Computed values

Calculations on Ba₂ZrTiS₆ [Pmm2] with SevenNet-l3i5 (machine-learned potential) (remark: without LO-TO splitting) yield a highest Γ-point phonon frequency of 397 1/cm.
With DFT (LDA), we obtain for Ag3Cu3Sn2 [Pmm2] (+1.5% biaxial strain in the (100) plane, other dimensions held) an average nearest-neighbor distance of 2.715 angstrom, a shortest Cu nearest-neighbour distance of 2.653 angstrom and a longest Cu–neighbour distance in the first coordination sphere of 3.147 angstrom.
Calculations on LaCo₂B₂ [I4/mmm] with WC yield an electronic DOS in a window of about ±0.2 eV centered on the Fermi energy of 0.441 states/eV per atom.
Calculations on In₃Se₂S [Cm] with DFT (LDA) yield an average volume per atom of 27.2 A^3/atom.
Calculations on FeNiP₂Br₂ [Pm] (biaxial ε_∥ = -3.6%, (001) plane) with PET-OMat-S (machine-learned potential) (remark: doubtful: it relaxed to a cell whose proportions differ from the given one's by over 8%) yield an energy relative to the unstrained structure of 13.57 meV per atom and an average in-plane stress (tensile positive) of -3.499 GPa.
Calculations on Ta₄Si₃Ge [Cmmm] with DFT (PBE) yield an electronic DOS in a window of about ±0.2 eV centered on the Fermi energy of 0.410 states/eV per atom.
With r2SCAN+rVV10, we obtain for ZnCdPbO₃ [P4mm] an average volume per atom of 15.8 A^3/atom.
Calculations on Ba2ZrTiO6 [P4/mmm] (+3% biaxial strain in the (001) plane, other dimensions held) with DFT (PBEsol) yield an average nearest-neighbor distance of 2.213 angstrom, a shortest Ti nearest-neighbour distance of 1.938 angstrom and a longest Ti–neighbour distance in the first coordination sphere of 2.114 angstrom.
With MEAM (force field), we obtain for MnFe2Ni9 [P4/mmm] (+2.25% biaxial strain in the (001) plane) an average volume per atom of 11.5 A^3/atom.
Calculations on Ti₃VSi₄ [Pmmm] with PET-OMAD-S (machine-learned potential) yield an average volume per atom of 13.8 A^3/atom.
With DFT (PBE), we obtain for SbI₄ [Imma] a computed bandgap of 0.00 eV.
With PET-MAD-S 1.6 (machine-learned potential), we obtain for TaNbN₂ [Imm2] an average volume per atom of 10.8 A^3/atom.
With rev-vdW-DF2, we obtain for MnVN₂Br₂ [P6̄m2] a crystallographic density D_x of 4.724 g/cm^3, an average nearest-neighbor distance of 2.129 angstrom, a lattice constant a of 3.315 angstrom, a unit-cell edge length c of 10.85 angstrom and a mean Mn-site bond distance (CN = 6) of 2.605 angstrom.
With DFT (PBE), we obtain for Sc₄Ti₃O₁₂ [R3̄] a single-crystal elastic constant C13 of 118.4 GPa, a single-crystal elastic constant C33 of 205.9 GPa and a single-crystal elastic constant C44 of 115.9 GPa.
Calculations on Pb₄GeSn₃ [P2] (+2% uniaxial strain parallel to [001]) with DFT (LDA) yield an average volume per atom of 33.8 A^3/atom.
Calculations on Mo4S7Se [P3m1] with DFT (LDA) yield a computed smallest valence-to-conduction band gap at the same k-point of 1.255 eV.